Computed values

Zn₂InPN₄ in Pmn2₁; r²SCANh; calculated band-gap energy 2.68 eV
RuSnSe in P2₁/c; HSE06; calculated band-gap energy 0.00 eV
Ag₃CuIn in Pnma, (100) facet, slab thickness = 13.9 Å; LDA; calculated band-gap energy 0.00 eV
Sr₂IrO₃ in Immm, (100) facet, slab thickness = 5.5 Å; r²SCAN+D3(BJ); calculated band-gap energy 0.00 eV
CaAu₂Si₂, (100) thin film, roughly 11 Å in thickness, outermost Au sites occupied by Ag; r²SCAN; calculated band-gap energy 0.00 eV
InAl2Ga3Te3Se3 in Cm; HSE06+D3(BJ); calculated band-gap energy 1.76 eV
MgCdZn₂Te₄ in P3m1; HISS; calculated band-gap energy 2.37 eV
Ti₃Au₄ in I4/mmm, (100) facet, slab thickness = 5.0 Å; r²SCAN (remark: doubtful); calculated band-gap energy 0.00 eV
ScPdAuZn in F4̄3m; GGA-PBEsol; calculated band-gap energy 0.00 eV
ordered Mg₀.₅Zn₀.₅O in P4̄m2, (100) facet, slab thickness = 8.1 Å; HISS; calculated band-gap energy 4.42 eV; vs lab value: Mg0.5Zn0.5O (alloy): band gap 4.5 eV (film)
ScHfZnIn in P4mm; vdW-DF3-opt1; calculated band-gap energy 0.00 eV
RuCuZn₂, (110) thin film, roughly 8 Å in thickness, outermost Cu sites occupied by Ag; GGA-PBEsol; calculated band-gap energy 0.00 eV
Al₂BP₂As in I4̄m2, (100) facet, slab thickness = 9.1 Å; PBEsol+D3; calculated band-gap energy 0.00 eV
SrPb₂Te₃ in P3̄m1, (101̄0) facet, slab thickness = 11.9 Å; HSE06; calculated band-gap energy 1.28 eV
pyroxene-type BiGaO₃, (001) facet, slab thickness = 14.9 Å; vdW-DF; calculated band-gap energy 2.06 eV
CsKTe in P4/nmm; HSE06; calculated band-gap energy 2.74 eV